First-principles data

Task: estimate the optB88-vdW result for a neutral magnesium antisite on the palladium site in hexagonal Mg3Pd (P6_3cm, #185) (simulation box of 24 atoms).
Answer: density of states within about 0.4 eV of the Fermi level 0.401 states/eV per atom

Task: estimate the DFT (PBEsol) result for a neutral interstitial nitrogen atom in orthorhombic RhIn5 (Pmma, #51) (simulation box of 24 atoms).
Answer: density of states within about 0.4 eV of the Fermi level 0.370 states/eV per atom

Q: What does rVV10 give for VPt3Se5Te3 (P3m1)?
A: The density of states within about 0.4 eV of the Fermi level is 0.428 states/eV per atom, the spin polarisation near the Fermi level is 46.82 % and the largest spin moment on one atom is 1.697 μB.

Task: estimate the r2SCAN meta-GGA result for a nickel-on-zinc substitution (next to 4 Ag and 8 Zn) in tetragonal Ag4Zn5 (I4/mmm, #139) (1 out of 15).
Answer: density of states within about 0.4 eV of the Fermi level 0.276 states/eV per atom